Computed values

compound & symmetry & case & functional & remark & valence band maximum below the vacuum level [eV] & measured \\
\hline
(101) tetragonal Bi$_2$O$_2$Te surface & I4/mmm, tetragonal & t$_{film}$ = 3.8 Å & DFT-PBEsol & - & 4.6 & - \\
(110) antifluorite Li$_2$S surface & - & t$_{film}$ = 10.1 Å & DFT-r2SCAN & - & 5.6 & - \\
V2MoO8 & - & sheet & DFT-PBE & doubtful & 8.4 & - \\
(010) monoclinic In$_2$Al$_2$N$_3$P surface & Cm, monoclinic & t$_{film}$ = 3.5 Å & RPBE+D3 & - & 5.5 & - \\
(110) pyrite-type ZnSe$_2$ surface & - & t$_{film}$ = 4.5 Å & DFT-PBE & - & 5.3 & - \\
InGaMgO4 & R3m & (11-20) surface, 8.3 Å film & PBE+D3 & - & 5.9 & - \\
BP & - & Al substituting for B in a sheet, 1 in 16 & optB86b-vdW & - & 5.4 & - \\
(010) monoclinic In$_3$AlGaAs$_5$ surface & Cm, monoclinic & t$_{film}$ = 4.2 Å & DFT-PBEsol & - & 5.2 & - \\
Bi$_4$Te$_5$S & - & sheet & DFT-HSE06 & doubtful & 5.8 & - \\
WS3 & P4/ncc & sheet, 2 layers & DFT (LDA) & - & 6.0 & - \\
monoclinic Sn$_3$S$_2$Se$_4$ & C2/m, monoclinic & sheet, 1 monolayer & DFT-PBE & - & 5.8 & - \\
(010) alpha-PbO2-type GeO$_2$ surface & - & t$_{film}$ = 10.8 Å & WC & - & 7.6 & - \\
(100) monoclinic GaAlS$_3$ surface & C2/m, monoclinic & t$_{film}$ = 22.7 Å & RPBE & - & 5.8 & - \\
Mo$_3$WP$_4$Br$_4$ & - & sheet & DFT-PBEsol & doubtful & 3.4 & - \\
(110) zinc-blende SiC surface & - & hydrogen-terminated film, 4.6 Å thick & DFT-r2SCAN & - & 5.4 & - \\
(100) orthorhombic SnPb$_2$Se$_2$Te surface & Immm, orthorhombic & t$_{film}$ = 8.7 Å & DFT-r2SCAN & - & 4.2 & - \\
zinc-blende GaBi & F-43m & (110) surface, 9.1 Å film & PBE+D3(BJ) & - & 4.1 & - \\
monoclinic SbPO$_4$ & P2$_1$/m, monoclinic & sheet, number of layers: 2 & r2SCAN+rVV10 & - & 6.7 & - \\
(11$\bar{2}$0) InN surface & - & t$_{film}$ = 5.4 Å & DFT-PBE & - & 5.2 & - \\
rhombohedral WSSe & R3m, rhombohedral & sheet, number of layers: 2 & DFT (LDA) & doubtful & 4.6 & - \\
ZnSe & - & (110) film, around 8 Å in thickness & PBE0@PBE & - & 6.8 & - \\
(001) orthorhombic SrMgO$_2$ surface & Pnma, orthorhombic & t$_{film}$ = 16.3 Å & DFT-PBEsol & - & 5.5 & - \\
monoclinic GeP & C2/m, monoclinic & sheet, number of layers: 2 & PBE+D3(BJ) & - & 4.9 & - \\
(010) monoclinic Zn$_5$S$_4$Se surface & Cm, monoclinic & t$_{film}$ = 5.7 Å & DFT-PBEsol & - & 5.9 & - \\
rhombohedral Sb$_2$Te$_3$ & R$\bar{3}$m, rhombohedral & sheet, number of layers: 2 & DFT (LDA) & - & 4.9 & - \\
(10$\bar{1}$1) rhombohedral C surface & R$\bar{3}$, rhombohedral & hydrogen-terminated film, 3.9 Å thick & DFT-PBEsol & - & 4.6 & - \\
(11$\bar{2}$0) rhombohedral LiYNCl surface & R3m, rhombohedral & t$_{film}$ = 7.0 Å & WC & - & 3.7 & - \\
monoclinic BiSb$_5$Te$_9$ & Cm, monoclinic & sheet, number of layers: 2 & PBE+D3(BJ) & - & 4.7 & - \\
(11$\bar{2}$0) rhombohedral GaAlO$_3$ surface & R$\bar{3}$, rhombohedral & t$_{film}$ = 9.8 Å & DFT-PBEsol & - & 7.1 & - \\
WMoS3Se & Cm & sheet, 2 layers & PBE+D3(BJ) & doubtful & 5.6 & - \\
2H-SnS$_2$ & - & sheet, number of layers: 2 & r2SCAN+D3(BJ) & - & 7.0 & SnS2 (P-3m1): ionisation energy = 6.54 eV \\
(11$\bar{2}$0) rhombohedral NaSbSeTe surface & R3m, rhombohedral & t$_{film}$ = 4.2 Å & HSE06@PBE & - & 4.9 & - \\